formula  symmetry  case  method  remark  result  experiment
orthorhombic PdS₂  No. 61  atomically thin sheet, 2 layers  rev-vdW-DF2  -  electron affinity 4.71 eV  -
WGeSi  I4mm  neutral Si-on-Ge antisite, 27-atom cell  r²SCAN  -  density of states within about 0.4 eV of the Fermi level 0.160 states/eV per atom  -
orthorhombic Y₃BiO₄S₂  No. 38  -  TPSS  doubtful: it includes the strain energy of another functional's geometry  energy of formation -2.65 eV per atom  -
3R-MoS₂  No. 160  atomically thin sheet, 2 layers  SCAN  doubtful  electron affinity 4.40 eV  MoS2 (P63/mmc): electron affinity = 4 eV
cubic NiCu₂  No. 225  Al incorporated on the Ni sublattice, 1 in 8  vdW-DF-cx  doubtful: the moment doesn't fit the electron count, so bands are partly filled on this k-mesh  net spin moment of the cell 0.685 μB; largest spin moment on one atom 0.071 μB  -
trigonal ordered CdS₀.₇₅Te₀.₂₅  No. 156  As incorporated on the S sublattice (site 2 of 3), 1 in 12  PBEsol  doubtful: the moment doesn't fit the electron count, so bands are partly filled on this k-mesh  calculated gap between filled and empty levels 0.000 eV  -
orthorhombic ordered GaP₀.₄As₀.₆  No. 44  (100) slab, 3.9 Å film  PBEsol  -  electron affinity 3.73 eV  -
trigonal LaYO₃  No. 156  (112̄0) slab, 7.6 Å film  HSE06@PBE  -  calculated band gap 4.27 eV  -
orthorhombic RuNi₂Si₆  No. 71  (110) slab, 9.5 Å film  PBE  -  surface energy 1.18 J/m²  -
orthorhombic Mn₂PtNi  No. 47  (110) slab, 6.2 Å film  LDA  doubtful  work function 5.58 eV  -
monoclinic GeHfO₄  No. 11  (010) slab, 7.8 Å film  PBEsol  -  surface energy 0.56 J/m²  -
rutile RuO₂  -  neutral C interstitial, 24-atom cell  PBE  -  density of states within about 0.4 eV of the Fermi level 0.527 states/eV per atom  -
rhombohedral GaBP₂  No. 160  -  LDA  -  energy of formation -0.17 eV per atom  -
rock-salt NaCl  No. 225  (110) slab, 15.8 Å film  revPBE  -  electron affinity 1.60 eV  NaCl (Fm-3m): electron affinity = 0.5 eV (single crystal, from Ag vacuum threshold minus Ag contact barrier, internal photoemission threshold)
tetragonal ordered Ba₁.₅Sr₀.₅ZrSnO₆  No. 107  -  PBEsol  -  highest zone-centre vibration of the computed cell 813.5 cm⁻¹  -
monoclinic ZnSnO₃  No. 12  (001) slab, 6.0 Å film  optB88-vdW  -  ionization potential 7.66 eV  -
monoclinic BiS₂  No. 12  (001) slab, 22.0 Å film  PET-OMat-S (machine-learned potential)  -  surface energy 0.10 J/m²  -
LiGe  I41/a  (110) surface, 3.5 Å film  PBE  -  calculated band gap 0.00 eV  -
tetragonal LiCuBr₂  No. 115  atomically thin sheet, 4 layers  PBE+D3(BJ)  -  cleavage energy 0.31 J/m²  -
orthorhombic ordered W₀.₇₅Mo₀.₂₅Si₂  No. 65  (010) slab, 11.8 Å film  PBE  -  mean distance to the nearest neighbour 2.567 Å; distance between the film's outermost nuclei 10.33 Å; shortest distance between two atoms 2.520 Å  -
orthorhombic Si₃GeSn₂  No. 44  -  PET-MAD-S 1.6 (machine-learned potential)  -  elastic Debye temperature 326.7 K  -
trigonal InScAlN₃  No. 156  O incorporated on the N sublattice (next to 3 In and 3 Sc), 16.7% O  r²SCAN  -  lattice constant a 3.115 Å; lattice constant c 8.029 Å; mean distance from the doped site to its 6 nearest neighbours 2.494 Å; change in volume per atom 4.098 %  -
hexagonal ordered GaSe₀.₅S₀.₅  No. 187  Sb incorporated on the Se sublattice, 1 in 8  PBE0  doubtful  calculated widest gap near the Fermi level 1.425 eV; net spin moment of the cell 0.000 μB; largest spin moment on one atom 0.000 μB  -
tetragonal ordered InP₀.₈As₀.₂  No. 119  (100) slab, 4.2 Å film  MACE-MPA-0+D3(BJ) (machine-learned potential)  -  surface energy 0.66 J/m²  -
InGaSe2  -  neutral In-on-Ga antisite in a sheet, 32-atom cell  TPSS  -  electron affinity 4.24 eV  -
monoclinic CrPAs  No. 12  -  SevenNet-0 (machine-learned potential)  doubtful: it relaxed to a cell whose proportions differ from the given one's by over 8%  bulk modulus 125 GPa  -
hexagonal Ta₂Hf₂CN₃  No. 187  Mo incorporated on the Hf sublattice, 1 in 8  PBE  -  density of states within about 0.4 eV of the Fermi level 0.321 states/eV per atom  -
La₂O₂Bi₂Se₃S  -  atomically thin sheet  r²SCAN  doubtful: it includes the strain energy of another functional's geometry  energy of formation -1.93 eV per atom  -
monoclinic La₃LuO₆  No. 8  (010) slab, 5.8 Å film  PBE  doubtful: the cell's symmetry or starting geometry may have kept it from a lower structure  ionization potential 3.75 eV  -
K2TaNbO6  Fm-3m  neutral K vacancy, 30-atom cell, from the pure elements  PBEsol  -  defect formation energy 4.47 eV  -
TiAl3-type TaGa₃  -  (100) slab, 3.8 Å film  PET-OMat-S (machine-learned potential)  -  surface energy 1.36 J/m²  -
FeSb3  Im-3  Cu substituting for Fe, 1 in 8  PBEsol  doubtful  density of states within about 0.4 eV of the Fermi level 0.604 states/eV per atom; spin polarisation near the Fermi level -46.74 %; net spin moment of the cell 4.435 μB  -